DFT results

short-circuited Mo(110)/wurtzite AlN(0001)/Mo(110) capacitor, 12 cation planes thick, bcc Mo strained to fit the film, abrupt single-domain model, at the interface that the polarization points toward; r2SCAN+rVV10 (remark: not checked against measurements); areal density of contacts from the film's Al to the electrode's Mo 21.6 per nm²; shortest length of contacts from the film's Al to the electrode's Mo 2.75 Å; mean length of contacts from the film's Al to the electrode's Mo 2.95 Å
(0001)-oriented WZ AlN between two shorted SrMoO3(001) electrodes terminated by MoO2 planes, 8 cation planes thick, cubic perovskite SrMoO3 strained to fit the film, single domain, at the interface that the polarization points away from; r2SCAN+rVV10 (remark: not checked against measurements; an electrode reconstructed; an interface reacted); areal density of contacts from the film's Al to the electrode's Mo 12.0 per nm²; shortest length of contacts from the film's Al to the electrode's Mo 2.62 Å; mean length of contacts from the film's Al to the electrode's Mo 3.09 Å; areal density of contacts from the film's N to the electrode's Sr 2.7 per nm²; shortest length of contacts from the film's N to the electrode's Sr 2.81 Å; mean length of contacts from the film's N to the electrode's Sr 2.82 Å
MoN(0001)/w-AlN(0001)/MoN(0001) junction in short circuit with Mo termination of both electrodes, 8 cation planes thick, NiAs-type MoN strained to fit the film, abrupt single-domain model, at the interface that the polarization points toward; r2SCAN+rVV10 (remark: not checked against measurements); areal density of contacts from the film's Al to the electrode's Mo 22.3 per nm²; shortest length of contacts from the film's Al to the electrode's Mo 2.77 Å; mean length of contacts from the film's Al to the electrode's Mo 2.96 Å